Computed values

HSE06@PBE predicts that ZrSi₅C₆ (P3m1, trigonal) has a calculated E_g^dir of 1.444 eV.
LDA predicts that CsCl-type LuHg (Pm-3m, cubic) has a density of states within about 0.2 eV of the Fermi energy of 0.708 states/eV per atom and an average v_F of 5.155 10⁵ m/s.
LDA predicts that Pb₄SSe₃ (Pmm2, orthorhombic) (remark: doubtful) has a lowest zone-centre optic mode frequency (negative when imaginary) of -30.87 cm-1.
PBEsol gives Li₂CdSiO₄ (C2/m, monoclinic) (+2.4% equibiaxial strain in (001), other strain components zero) a nearest-neighbor distance averaged over all atoms of 1.918 angstrom, a d_min(Si–first shell) of 1.761 angstrom and a maximum first-shell bond length around silicon of 1.915 angstrom.
LDA gives In₂BSb₃ (I-4m2, tetragonal) a lowest zone-centre optic mode frequency (negative when imaginary) of 33.98 cm-1.
MACE-MPA-0 (machine-learned potential) gives B₆NP₂As₃ (P3m1, trigonal) a lowest zone-centre optic mode frequency (negative when imaginary) of -220.2 cm-1.
WC predicts that a sheet of HfSnS4 has a calculated E_g^dir of 0.878 eV.
PBE predicts that Cu₂InAlO₄ (P-3m1, trigonal) (remark: doubtful) has a total (electronic + ionic) dielectric constant of 9.9.